DFT results

r2SCAN on HSE06 geometries run on Si, germanium–zinc complex (Ge_Si–Zn_Si), charge -1, spin 1/2, about Cs symmetry, nucleus: Si with 4 Si at 2.35 to 2.36 Å, 5.95 Å from the atom with the most spin, mean of 2 alike (remark: sensitive to the k-mesh; the isotropic part lacks core polarization) finished: isotropic ²⁹Si hyperfine coupling a = -15.1 MHz, axial ²⁹Si hyperfine coupling b (A∥ = a + 2b) = -4.05 MHz